Computed values

At the r²SCAN level, hexagonal zinc oxide (ZnO) (space group P6_3mc) (wurtzite-type, stretched along [0001] with transverse and shear stresses relaxed to zero) shows a minimum acoustic wave modulus ρv_min² (15% strain in tension) of 19.7 GPa.
At the r²SCAN level, rhombohedral lithium tantalum oxide (LiTaO3) (space group R3c) (structure type LiNbO3, shear plane (0001), shear direction [-1100], other σ_ij = 0) (remark: past the first instability in r2SCAN) shows a lowest Christoffel eigenvalue ρv² over all propagation directions at 17.5% shear strain of -17.2 GPa.